Simulation summary

ab initio molecular dynamics (r2SCAN, at a learned potential's melting point) run on LiTm3In4 [Im-3m], temperature: melting, phases: both (remark: with its light atoms made heavier) finished: average atomic diffusion coefficient in the melt at the calculated melting point (AIMD) = 0.8 10⁻⁵ cm²/s